Simulation summary

We ran r²SCAN+rVV10 on orthorhombic LaSn$_{2}$Bi$_{2}$ (space group No. 63) and found that its real part ε$_{1}$ of the complex permittivity for 633 nm light is -19 and its imaginary permittivity ε″ at 633 nm is 27.
When tetragonal MoSb$_{4}$O$_{12}$ (space group No. 139) is calculated with r²SCAN+U, the electric field gradient V$_{zz}$ at Mo is -3.24 ×10²¹ V/m², the EFG asymmetry parameter η at the Mo site is 0.00, the Mo NQCC (absolute value) is 1.72 MHz, the frequency of the uppermost Mo NQR line is 0.517 MHz, the electric field gradient V$_{zz}$ at Sb is -13.8 ×10²¹ V/m² and the EFG asymmetry parameter η at the Sb site is 0.71.
We ran r²SCAN on La4CoTe (space group C2/c) and found that its average atomic basin volume of lanthanum from Bader analysis is 32.2 Å^3, its average atomic basin volume of cobalt from Bader analysis is 24.1 Å^3 and its average atomic basin volume of tellurium from Bader analysis is 42.0 Å^3.
When cubic TaMnRuIr (space group No. 216) is calculated with r²SCAN, the tantalum 5d density of states at the Fermi energy per eV per tantalum atom is 0.13, the manganese 3d density of states at the Fermi energy per eV per manganese atom is 0.086, the ruthenium 4d density of states at the Fermi energy per eV per ruthenium atom is 0.072 and the iridium 5d density of states at the Fermi energy per eV per iridium atom is 0.049.
When rhombohedral BaPtCuZn (space group No. 160) is calculated with r²SCAN, the interband ε$_{2}$ at 0.5 eV is 82, the interband ε$_{2}$ at 0.75 eV is 44, the interband ε$_{2}$ at 1 eV is 27, the interband ε$_{2}$ at 1.25 eV is 19, the interband ε$_{2}$ at 1.5 eV is 11 and the interband ε$_{2}$ at 2 eV is 10.
We ran HSE06 on monoclinic RbLuNiS$_{3}$ (space group No. 11) and found that its calculated minimum direct band gap is 1.85 eV.
When tetragonal BaPd$_{2}$Sb$_{2}$ (space group No. 129) is calculated with r²SCAN, the Ba 5p orbital occupancy per atom is 6.0, the DOS-weighted average of E − E$_{F}$ over occupied Ba 5p states is -13.46 eV, the Pd 4d orbital occupancy per atom is 9.4, the DOS-weighted average of E − E$_{F}$ over occupied Pd 4d states is -3.11 eV, the Sb 5s orbital occupancy per atom is 1.7 and the DOS-weighted average of E − E$_{F}$ over occupied Sb 5s states is -9.46 eV.
We ran r²SCAN on RbK3Te2O6 (space group P321) and found that its Te 5p orbital occupancy per atom is 2.1, its VBM-referenced center of mass of the occupied Te 5p partial DOS is -3.50 eV, its O 2p orbital occupancy per atom is 5.1 and its VBM-referenced center of mass of the occupied O 2p partial DOS is -1.58 eV.